First-principles data

| formula | symmetry | theory | directionally averaged Drude plasma energy [eV] |
|---|---|---|---|
| Y3Sc3RuTe2 | P-62m | PBE, from the Fermi surface | 1.67 |
| PtTe | R3̄m, No. 166 | r2SCAN, from the Fermi surface | 5.86 |
| LiMnS2 | I41/amd | r2SCAN, from the Fermi surface | 3.55 |
| SrInGe | Pnma, No. 62 | r2SCAN+rVV10, from the Fermi surface | 3.68 |
| NiPd₂Be₂ | I4/mmm, No. 139 | PBE, from the Fermi surface | 5.85 |
| Fe₂IrZn | P4/mmm, No. 123 | r2SCAN, from the Fermi surface | 1.33 |
| La2H2Se | P-3m1 | r2SCAN, from the Fermi surface | 2.74 |
| BaPtP | P6̄m2, No. 187 | r2SCAN, from the Fermi surface | 4.68 |